DFT results

formula  space group  functional  atomic volume [Å^3/atom]
TlGeSe$_{3}$  P1, triclinic  r²SCAN  29.8
Ca4AuSb3  P63/mmc  r²SCAN  31.3